Computed values

[DFT-r2SCAN] GeSi8C3 (Pmm2), neutral carbon vacancy (next to 2 C), vs. pure elements, 48 atoms/cell (remark: doubtful): defect formation energy = 1.4 eV
[DFT-HSE06] calcium copper arsenide (CaCuAs) (I4_1md), neutral arsenic-on-copper antisite defect, vs. pure elements, 30 atoms/cell (remark: doubtful: it includes the strain energy of another functional's geometry): defect formation energy = 0.7 eV